Simulation summary

crystal; symmetry; method; result
hexagonal Ti4C2SbS; P-6m2; r²SCAN; "5p-projected electron count per Sb site in the occupied bands 3.5; centroid of the occupied Sb 5p PDOS (E_F = 0) -4.05 eV; 3p-projected electron count per S site in the occupied bands 4.7; centroid of the occupied S 3p PDOS (E_F = 0) -5.12 eV"
monoclinic Ca5Ni4; C2/m; r²SCAN; "3d-projected electron count per Ni site in the occupied bands 9.1; centroid of the occupied Ni 3d PDOS (E_F = 0) -1.49 eV"